SrAu2Ga2Sn in #164
functional: DFT (PBEsol)
bulk modulus: 62 GPa

MoPd7(1 0 0) in #139, 9.7 Å film
functional: HSE06 hybrid DFT
density of states within about 0.2 eV of the Fermi level: 0.524 states/eV per atom

hexagonal CsVCl3 in P63/mmc, (11-20) surface, 14.4 Å film
functional: DFT (PBEsol)
remark: not the ground state
calculated band gap: 0.0 eV

Ge6TeSe3S2 in #1
functional: PBE0
remark: doubtful: it includes the strain energy of another functional's geometry
energy of mixing from Ge6TeSe5 and Ge6TeS5 in the Cm structure: -0.183 meV/atom